We ran r²SCAN on delafossite ScCuO2 in R-3m, #166 (remark: doubtful) and found that its hole mass (harmonic mean over directions) is 0.995 m_e.

We ran PBEsol on hafnon (hafnium orthosilicate) (+1% uniaxial strain along [001]) (remark: doubtful: two programs disagree under PBEsol) and found that its hole mass (harmonic mean over directions) is 2.275 m_e.

When CuBGeS4 in I-4, #82 is calculated with MS0 (remark: doubtful), the hole mass (harmonic mean over directions) is 2.152 m_e.

We ran PBEsol on MgBe3Ge4P8 in C2, #5 (-2.25% biaxial strain in the (001) plane) and found that its hole mass (harmonic mean over directions) is 0.312 m_e and its mean in-plane stress, positive in tension is -4.198 GPa.

When Ag2PtI3Br in Amm2, #38 is calculated with r²SCAN (remark: doubtful), the hole mass (harmonic mean over directions) is 1.161 m_e.

When CH7Ga3O in P-1 is calculated with rVV10 (remark: doubtful), the hole mass (harmonic mean over directions) is 0.832 m_e.

When C18H4F4N4Te4 in P-1, #2 is calculated with LDA (remark: doubtful: it relaxed to a cell whose proportions differ from the given one's by over 8%), the hole mass (harmonic mean over directions) is 1.806 m_e.

When Cs2PtTeO6 in P-3m1 is calculated with r²SCAN-L (remark: doubtful), the hole mass (harmonic mean over directions) is 7.151 m_e.

We ran r²SCAN on KYbO2 in R-3m, #166 (on the lattice of RbYbO2) (remark: doubtful) and found that its hole mass (harmonic mean over directions) is 1.008 m_e.

When C34H16 in P21/c, #14 (-1.5% biaxial strain in the (001) plane) is calculated with r²SCAN+D3(BJ), the hole mass (harmonic mean over directions) is 2.428 m_e.

We ran PBEsol on BaAs3 in P21/c, #14 (remark: doubtful) and found that its hole mass (harmonic mean over directions) is 0.546 m_e.

We ran GLLB-SC on MgCd4Zn3S8 in P3m1, #156 and found that its hole mass (harmonic mean over directions) is 0.608 m_e.

We ran r²SCAN on K3Na2AuO2Te in P-4m2, #115 (-1% biaxial strain in the (001) plane) and found that its hole mass (harmonic mean over directions) is 1.504 m_e, its energy relative to the unstrained cell is 0.960 meV/atom and its mean in-plane stress, positive in tension is -0.587 GPa.

When Cu2CoAlO4 in P-3m1, #164 is calculated with MS-PBEl, the hole mass (harmonic mean over directions) is 6.152 m_e.

We ran PBEsol on Rb2AuRhF6 in Fm-3m, #225 (on the lattice of Rb2AgRhF6) (remark: doubtful) and found that its hole mass (harmonic mean over directions) is 4.036 m_e.

When Cu2ScAlSe4 in I-42m is calculated with PBEsol (remark: doubtful), the hole mass (harmonic mean over directions) is 0.843 m_e.

We ran r²SCAN+rVV10 on C2BrNO in P-1, #2 (on the lattice of C2ClNO) (remark: doubtful) and found that its hole mass (harmonic mean over directions) is 2.952 m_e.

We ran LDA on Rb4ZrTiAs4 in I222, #23 and found that its hole mass (harmonic mean over directions) is 0.308 m_e.

We ran rev-vdW-DF2 on CdI2-type silicon(IV) sulfide (+4.5% shear strain between [0001] and [11-20]) (remark: doubtful) and found that its hole mass (harmonic mean over directions) is 0.618 m_e.

When Mg2Pb3S3Se2 in Imm2, #44 (+1% biaxial strain in the (001) plane) is calculated with r²SCAN, the hole mass (harmonic mean over directions) is 0.279 m_e, the energy relative to the unstrained cell is 1.622 meV/atom and the mean in-plane stress, positive in tension is 1.081 GPa.

We ran r²SCAN on kyanite (Al2SiO5) in P-1, #2 and found that its hole mass (harmonic mean over directions) is 2.407 m_e.

We ran PBEsol on Ag3P11 in Cm (-4.5% biaxial strain in the (001) plane) and found that its hole mass (harmonic mean over directions) is 0.291 m_e, its energy relative to the unstrained cell is 33.51 meV/atom and its mean in-plane stress, positive in tension is -6.199 GPa.

We ran r²SCAN on α-cristobalite silicon dioxide (+1.5% shear strain between [001] and [110]) and found that its hole mass (harmonic mean over directions) is 1.869 m_e, its energy relative to the unstrained cell is 0.810 meV/atom and its shear stress is 1.137 GPa.

When CaGa4O7 in C2/c, #15 (+0.8% uniaxial strain along [100]) is calculated with r²SCAN (remark: doubtful), the hole mass (harmonic mean over directions) is 1.802 m_e.